r2SCAN+rVV10 run on monoclinic Ge1 Na3 Se2 Te1 (space group P21/c) finished: K_0 = 25 GPa
r2SCAN+rVV10 run on tetragonal Ag2 Sb1 Y4 (space group I-42d) finished: K_0 = 64 GPa
r2SCAN run on tetragonal Ba2 O8 Se2 Sr2 Zr3 (space group I4/mmm) finished: K_0 = 102 GPa
r2SCAN run on BaTeS3 (space group Pnma) finished: K_0 = 28 GPa
r2SCAN run on tetragonal Hf2 K1 O1 Sb2 (space group P4/mbm) finished: K_0 = 40 GPa
r2SCAN run on monoclinic Hf11 N15 (space group C2/m) finished: K_0 = 180 GPa
r2SCAN run on orthorhombic Al2 C1 S1 (space group Pmc21) finished: K_0 = 119 GPa
r2SCAN run on TlGaO2 (space group Ima2) finished: K_0 = 74 GPa
PBEsol run on Mg3RuIr6ZnP6 (space group R-3m) finished: K_0 = 202 GPa
r2SCAN+rVV10 run on trigonal Lu2 Se4 Zn1 (space group P-3m1) finished: K_0 = 63 GPa
r2SCAN+U run on triclinic Ca2 O9 Ti5 (space group P-1) finished: K_0 = 167 GPa
r2SCAN+rVV10 run on hexagonal Al6 Ga1 Sb7 (space group P63) finished: K_0 = 57 GPa
r2SCAN run on orthorhombic Al3 Ba1 (space group Cmcm) finished: K_0 = 48 GPa
r2SCAN+rVV10 run on Ba5Bi2O2 (space group P4/mmm) finished: K_0 = 40 GPa
r2SCAN+rVV10 run on monoclinic Ga2 S1 Te2 (space group Cc) finished: K_0 = 30 GPa
r2SCAN+rVV10 run on rhombohedral S2 Sn1 (space group R-3m) finished: K_0 = 36 GPa; vs observed: S2 Sn1 (P-3m1): bulk modulus 27.9 GPa
r2SCAN+D4 run on hexagonal C1 Lu2 Y1 (space group P63mc) finished: K_0 = 62 GPa
PBEsol run on monoclinic As1 B3 O6 (space group C2/c) finished: K_0 = 18 GPa
r2SCAN run on tetragonal Al4 Au2 Co3 (space group I4/mmm) finished: K_0 = 164 GPa
r2SCAN+rVV10 run on cubic Be1 Mg26 O27 (space group Fm-3m) finished: K_0 = 172 GPa
PBEsol run on orthorhombic Pd1 Sb1 Ta6 (space group Cmcm) finished: K_0 = 161 GPa
r2SCAN+rVV10 run on triclinic Bi1 O5 Ru1 (space group P1) finished: K_0 = 28 GPa
r2SCAN run on trigonal Al1 C2 N1 Si2 (space group P3m1) finished: K_0 = 220 GPa
r2SCAN run on tetragonal Al2 Ta1 Ti1 (space group I4/mmm) finished: K_0 = 145 GPa
r2SCAN run on Ca3Al22N24 (space group P-3m1) finished: K_0 = 175 GPa
r2SCAN+rVV10 run on KW3Te3 (space group P63/m) finished: K_0 = 37 GPa
r2SCAN+rVV10 run on triclinic Rb1 S1 Se1 (space group P-1) finished: K_0 = 15 GPa
r2SCAN run on monoclinic As8 H1 Ni7 Ti1 Zr7 (space group Pm) finished: K_0 = 160 GPa
r2SCAN+rVV10 run on Ca2Be(SO4)F4 (space group Amm2) finished: K_0 = 73 GPa
r2SCAN run on tetragonal N5 Ta1 Ti4 (space group I4/m) finished: K_0 = 307 GPa
r2SCAN run on monoclinic Lu1 O3 Ti1 (space group Cc) finished: K_0 = 170 GPa
r2SCAN run on tetragonal Ga2 Mn1 Ru1 (space group I4/mmm) finished: K_0 = 156 GPa